Computed values

Task: estimate the RPBE + dilute-defect thermodynamics result for Ru2Si in Pnma, orthorhombic (0.2 at.% excess Ru) (remark: the same calculation in r2SCAN missed its lab check on diffusion in compounds).
Answer: effective activation energy of Ru vacancy diffusion along the c axis at 300 °C (formation + migration) 3.38 eV, effective activation energy of Si vacancy diffusion along the c axis at 300 °C (formation + migration) 4.04 eV and c-axis effective activation energy for diffusion mediated by Ru interstitials at 300 °C, E_f + E_m 3.96 eV